First-principles data

freestanding (001)-oriented ZrO2 thin film 12 cation layers thick, cut from the ferroelectric orthorhombic Pca2_1 phase, polar axis along c, 1×2 supercell, 1 O²⁻ transferred from the negative to the positive surface per 53 Å² by r2SCAN+rVV10 (remark: not checked against measurements) → tensile surface stress along the 5.06 Å in-plane lattice vector (compression negative) 0.36 N/m, diagonal component of the surface stress tensor perpendicular to the 5.06 Å lattice vector (tension taken as positive) 1.87 N/m, absolute shear surface stress along the 5.06 Å lattice vector 1.41 N/m